CrWO₃F₃ in R3, rhombohedral; r2SCAN; G: 51.8 GPa; Young's modulus (Y): 100 GPa